Crystal	Functional	Remark	Result
film of Co$_3$W on amorphous ZrO$_2$	r2SCAN	a learned potential made the glass	work function of the separated electrode 4.332 eV; rigid work of separation 2.343 J/m²
film of Rh$_3$Cr on amorphous Al$_2$O$_3$	r2SCAN	a learned potential made the glass	work function of the separated electrode 4.558 eV; rigid work of separation 1.651 J/m²
film of AlTc on amorphous ZrO$_2$	r2SCAN	a learned potential made the glass	work function of the separated electrode 4.167 eV; rigid work of separation 2.584 J/m²
crystalline Cr on amorphous HfO2 with 2 O/nm² between them	r2SCAN	a learned potential made the glass	work function of the separated electrode 4.985 eV; rigid work of separation 2.945 J/m²
film of crystalline Ir$_3$Zr on amorphous HfO$_2$	r2SCAN	a learned potential made the glass	work function of the separated electrode 4.101 eV; rigid work of separation 3.442 J/m²
crystalline Hf3Nb on amorphous ZrO2 with 4.5 O/nm² between them	r2SCAN	a learned potential made the glass	work function of the separated electrode 3.885 eV; rigid work of separation 3.566 J/m²
film of largely disordered LaRe on amorphous ZrO$_2$, interfacial oxygen 7 nm⁻²	r2SCAN	a learned potential made the glass	work function of the separated electrode 2.830 eV
crystalline Rh3Hf on amorphous Al2O3 with 7 O/nm² between them	r2SCAN	a learned potential made the glass	work function of the separated electrode 4.975 eV; rigid work of separation 3.171 J/m²
film of crystalline TiAlN$_2$ on amorphous Al$_2$O$_3$, interfacial oxygen 7 nm⁻²	r2SCAN	a learned potential made the glass	work function of the separated electrode 5.914 eV
film of largely disordered ZnZr on amorphous ZrO$_2$	r2SCAN	a learned potential made the glass	work function of the separated electrode 3.417 eV; rigid work of separation 3.749 J/m²
film of largely disordered BaNb on amorphous Al$_2$O$_3$, interfacial oxygen 7 nm⁻²	r2SCAN	a learned potential made the glass	work function of the separated electrode 2.431 eV
film of crystalline Ir$_3$Rh on amorphous HfO$_2$, interfacial oxygen 4.5 nm⁻²	r2SCAN	a learned potential made the glass	work function of the separated electrode 6.190 eV; rigid work of separation 1.853 J/m²
film of Ru$_3$Ta on amorphous ZrO$_2$	r2SCAN	a learned potential made the glass	work function of the separated electrode 4.310 eV; rigid work of separation 2.646 J/m²
film of Hf$_3$Sb on amorphous HfO$_2$	r2SCAN	a learned potential made the glass	work function of the separated electrode 3.478 eV; rigid work of separation 2.643 J/m²
film of PtV on amorphous HfSiO$_4$	r2SCAN	a learned potential made the glass	work function of the separated electrode 4.348 eV; rigid work of separation 1.391 J/m²
film of Sc$_3$Mo on amorphous HfO$_2$	r2SCAN	a learned potential made the glass	work function of the separated electrode 3.079 eV; rigid work of separation 3.788 J/m²
film of crystalline BeNi on amorphous Al$_2$O$_3$	r2SCAN	a learned potential made the glass	work function of the separated electrode 4.597 eV; rigid work of separation 2.061 J/m²
largely disordered PbTi on amorphous ZrO2 with 7 O/nm² between them	r2SCAN	a learned potential made the glass	work function of the separated electrode 4.646 eV
film of Sc$_3$Tl on amorphous HfSiO$_4$	r2SCAN	a learned potential made the glass	work function of the separated electrode 3.013 eV; rigid work of separation 3.153 J/m²
film of crystalline Ru$_3$W on amorphous Al$_2$O$_3$, interfacial oxygen 7 nm⁻²	r2SCAN	a learned potential made the glass	work function of the separated electrode 5.890 eV; rigid work of separation 1.544 J/m²
crystalline Nb3Ir on amorphous Al2O3 with 4.5 O/nm² between them	r2SCAN	a learned potential made the glass	work function of the separated electrode 4.801 eV; rigid work of separation 2.759 J/m²
film of crystalline W$_3$HfC$_4$ on amorphous HfO$_2$, interfacial oxygen 7 nm⁻²	r2SCAN	a learned potential made the glass	work function of the separated electrode 5.212 eV
film of Ag$_3$Ta on amorphous HfO$_2$	r2SCAN	a learned potential made the glass	work function of the separated electrode 3.998 eV; rigid work of separation 0.816 J/m²
film of crystalline MoZrC$_2$ on amorphous HfSiO$_4$, interfacial oxygen 2 nm⁻²	r2SCAN	a learned potential made the glass	work function of the separated electrode 4.471 eV; rigid work of separation 1.918 J/m²
film of V$_3$Ta on amorphous HfO$_2$	r2SCAN	a learned potential made the glass	work function of the separated electrode 3.905 eV; rigid work of separation 3.721 J/m²
largely disordered La3Ru on amorphous HfO2 with 4.5 O/nm² between them	r2SCAN	a learned potential made the glass	work function of the separated electrode 2.742 eV
film of crystalline Ru$_3$Sc on amorphous Al$_2$O$_3$, interfacial oxygen 7 nm⁻²	r2SCAN	a learned potential made the glass	work function of the separated electrode 3.450 eV; rigid work of separation 3.089 J/m²
film of crystalline W$_3$Pd on amorphous ZrO$_2$, interfacial oxygen 2 nm⁻²	r2SCAN	a learned potential made the glass	work function of the separated electrode 4.893 eV; rigid work of separation 2.974 J/m²
film of crystalline W$_3$Ir on amorphous ZrO$_2$, interfacial oxygen 4.5 nm⁻²	r2SCAN	a learned potential made the glass	work function of the separated electrode 5.952 eV; rigid work of separation 4.127 J/m²
film of crystalline W on amorphous ZrO$_2$, interfacial oxygen 7 nm⁻²	r2SCAN	a learned potential made the glass	work function of the separated electrode 5.654 eV; rigid work of separation 3.057 J/m²
crystalline Ta3Zn on amorphous ZrO2	r2SCAN	a learned potential made the glass	work function of the separated electrode 4.398 eV; rigid work of separation 3.653 J/m²
film of crystalline Hf$_3$NbC$_4$ on amorphous HfO$_2$	r2SCAN	a learned potential made the glass	work function of the separated electrode 3.452 eV; rigid work of separation 1.837 J/m²